Simulation summary

low-density amorphous structure of InGaZnO4 at 5.53 grams per cubic centimetre, O atom (bonded to 1 In and 2 Ga; 2.97 Å from the defect) at an O vacancy holding one H (charge -1; as H on metal; the missing O was bonded to 2 In and 1 Ga; nearest metals Ga at 2.0 Å, In at 2.6 Å, In at 2.9 Å, Ga at 2.9 Å and Zn at 3.3 Å) by r2SCAN (remark: such values missed their lab check; a learned potential made the glass; metals trap two of the electrons, and in HSE06 such forms are almost never as stable as charge +1) -> quadrupole coupling C_Q of ¹⁷O 4.84 MHz, field-gradient asymmetry η 0.73